Computed values

PBEsol gives MgCdHg2S4 (R3m, #160) a bulk modulus B of 60 GPa.
PBEsol gives NbMo2O6 (P4_2/mnm, #136) a mean atomic volume of 11 Å³/atom.
PET-OMat-S (machine-learned potential) predicts that V4Fe5Ga (P4/mmm, #123) has a bulk modulus B of 182 GPa.
In the lab, SnS (Pnma) shows a formation enthalpy of -100 kJ/mol, or -0.5182 eV/atom (298 K). LDA gives SnS (P4/nmm, #129) (initial space group Cmce) (remark: doubtful: it includes the strain energy of another functional's geometry) a formation energy of -0.4 eV per atom.
PBEsol predicts that RbAlPH (P6_3mc, #186) has a formation energy of -0.5 eV per atom.
r2SCAN gives HfSnPt3Se10 (P3m1, #156) (remark: doubtful: it includes the strain energy of another functional's geometry) a formation energy of -0.7 eV per atom.
HSE06 gives BaAg2SiO3Se (Cmm2, #35) (-2% (100) biaxial strain) a computed energy gap of 1.6 eV.
HSE12 predicts that La4BiAs2Te (P2/m, #10) has a density of states N(E) averaged over approximately E_F ± 0.2 eV of 0.260 states/eV per atom.
r2SCAN gives In6P3NSb2 (P3m1, #156) a reflectance (589 nm) of 33.38 %, a RI at 589 nm of 3.585, a k at 589 nm of 0.709, a RI at 193 nm of 1.177 and a k at 193 nm of 2.278.
PET-OMat-S (machine-learned potential) predicts that Cd2SnGeS6 (R3, #146) (remark: doubtful: it includes the strain energy of another functional's geometry) has a formation energy of -0.3 eV per atom.
MACE-MPA-0 (machine-learned potential) predicts that VTaS4 (P-1, #2) has an aggregate shear-wave velocity V_S of 2.848 km/s and a Debye temperature from elastic constants of 352.0 K.
PET-OMat-S (machine-learned potential) gives Mn2Ga3 (P-3m1, #164) (remark: without LO-TO splitting) a highest Γ-point phonon frequency of 257 cm^-1.
PBEsol predicts that Cr2MoCu12 (I4/m, #87) has a net spin moment of 0.5 μB per atom.
BEEF-vdW predicts that Ag4Au5Pd (P2/m, #10) has a density of states N(E) averaged over approximately E_F ± 0.2 eV of 0.302 states/eV per atom.
PBEsol gives LaGaH4F2 (I4/mmm, #139) a mean atomic volume of 17 Å³/atom.
MS1 gives Mn3Co4 (I4/mmm) a density of states N(E) averaged over approximately E_F ± 0.2 eV of 0.762 states/eV per atom, a spin polarization near E_F of 42.24 % and a largest local spin magnetic moment μ_spin of 3.250 μB.
MS-B86bl gives MgLa2FeO6 (C2/m) a net spin moment of 0.2 μB per atom.
r2SCAN predicts that Pd2Ge (P4/nmm, #129) (+1.2% (001) biaxial strain) has a strain perpendicular to the (001) plane of -0.983 %.
mTASK gives MnNiSe2O8 (P-3m1, #164) (remark: not the ground state) a computed energy gap of 3.2 eV.
r2SCAN predicts that MoReS2Te2 (Cm, #8) (under +1.2% shear between [001] and [010]) has a density of states N(E) averaged over approximately E_F ± 0.4 eV of 0.235 states/eV per atom.
In the lab, Ga2O3 (β, C2/m) shows a bulk modulus of 202 GPa. LC-ωPBE predicts that Ga2O3 (P6_3/mmc, #194) has a bulk modulus B of 238 GPa.
SevenNet-l3i5 (machine-learned potential) gives MnIrPt6 (I4/mmm, #139) a Debye temperature from elastic constants of 270.3 K.
HSE06 predicts that MgCu8 (I4/mmm, #139) has a mean atomic volume of 13 Å³/atom.
r2SCAN gives K2ScInO4 (P-6m2, #187) (-1% (0001) biaxial strain) a mean atomic volume of 14 Å³/atom.
N12 gives CdSc2Zr (P4/mmm, #123) (+0.75% (001) biaxial strain) a density of states N(E) averaged over approximately E_F ± 0.2 eV of 1.100 states/eV per atom, a ⟨v_F⟩ of 2.153 10⁵ m/s, an energy relative to the unstrained structure of 0.340 meV/atom and an average in-plane stress (σ_xx + σ_yy)/2 (tensile > 0) of 0.544 GPa.
MACE-MPA-0 (machine-learned potential) gives RhCo6Pt (P-6m2, #187) a G_Hill of 95.84 GPa, a Hill-averaged Young's modulus of 250.5 GPa, an elastic constant C11 of 350.9 GPa, an elastic constant C12 of 163.4 GPa, an elastic constant C13 of 128.4 GPa and an elastic constant C33 of 401.9 GPa.
HSE06@PBE gives B6P (R-3m, #166) a computed direct gap E_g,dir of 3.476 eV.
LAK predicts that Ti2OF5 (Imm2, #44) (remark: doubtful: it includes the strain energy of another functional's geometry) has a formation energy of -3.7 eV per atom.
B1WC predicts that Cd4HgTe2Se3 (Cm) has a computed energy gap of 0.6 eV.
mTASK predicts that HfZrMoTiO8 (P222, #16) (+1.6% [010] uniaxial strain, lateral dimensions fixed) has a largest local spin magnetic moment μ_spin of 1.775 μB.
r2SCAN gives Mg2Cd5S5Se2 (R3m, #160) a directionally averaged hole effective mass (harmonic mean) of 0.521 m₀.
EAM (force field) gives Al2Pt3Cu2 (R3m, #160) (remark: doubtful: it relaxed to a cell whose proportions differ from the given one's by over 8%) a softest optical mode frequency at q = 0 (negative if unstable) of 30.49 cm^-1.